First-principles data

AgCuCo4 [P4/mmm] was studied in WC, where its computed band gap equals 0.0 eV. Within vdW-DF-cx, InScC3N6 [Cm] (keeping the YScC3N6 lattice) is found to have a computed band gap of 1.4 eV. Within TPSSh, ZnHgTe2 [Pm] is found to have a computed band gap of 0.8 eV. Within CAM-B3LYP, C22H18N4O6S2 [P21/c] (remark: doubtful: the k-mesh, or the interpolation on it, may be too coarse) is found to have a computed band gap of 4.5 eV. MoWSSe2Te [P3m1] (+1% isotropic strain within the (0001) plane) was studied in LDA, where its computed band gap equals 0.0 eV. alpha-oxygen (O) (at 4.5 GPa) was studied in HISS, where its computed band gap equals 4.6 eV. CuNiZr4 [I422] was studied in rSCAN, where its computed band gap equals 0.0 eV. NbLuSr2O6 [C2/m] (keeping the Sr2LaNbO6 lattice) was studied in HSE06, where its computed band gap equals 4.6 eV. Within r²SCAN, Sn2Pb4S3Te3 [P3m1] is found to have a computed band gap of 0.4 eV. Within r2SCAN+D3(BJ)+SOC, C4H12F4O2Te2Sn2 [P-1] is found to have a computed band gap of 3.6 eV. CHN [I4mm] (at 4 GPa) was studied in HISS, where its computed band gap equals 8.4 eV. Within HSE06, Ba2GeTe3 [P-3m1] (keeping the Ba2SnTe3 lattice) is found to have a computed band gap of 1.8 eV. Sc2Sr2BaO6 [I4/mmm] was studied in CAM-B3LYP+SOC, where its computed band gap equals 6.5 eV. Within HSE06, Zr2Ni4ZnAl [P-3m1] is found to have a computed band gap of 0.0 eV. AgCoW2 [Pmm2] (at 4 GPa) was studied in LDA, where its computed band gap equals 0.0 eV. Within r²SCAN, Pb4CaO5 [I4/m] is found to have a computed band gap of 0.9 eV.